Computed values

* H2Se adsorbed on hydroxylated monoclinic ZrO2(-111), with 4.5 bridging OH per nm², coverage 0.75 per nm², intact: r²SCAN+rVV10 (remark: at best metastable, as a reacted form is lower in r2SCAN+rVV10) adsorbate net charge from Bader analysis 0.03 e, adsorption-induced vacuum level shift -0.04 eV
* otherwise H-covered Si(001)-2×1, with its top three layers of Ge, reaction Cl* + H* → HCl(g) (recombinative desorption; both atoms leave one Ge atom) with both atoms from the first of two neighbouring top atoms that aren't dimerised (GeH-Cl and GeH-H), 2.36 nm² cell: RPBE//r²SCAN+rVV10 (remark: r2SCAN+rVV10 missed its lab check on barriers) ΔE‡ 1.52 eV, E_b,rev referenced to the adsorbed products 0.84 eV